orthorhombic Pd-Ag compound Pd3Ag4 (Immm) by PBEsol -> volume per atom 15.6 Å3/atom
monoclinic Y-Au-Ag compound Y6AuAg5 (P2/m) by BEEF-vdW -> DOS within ~0.4 eV of E_F 0.857 states/eV per atom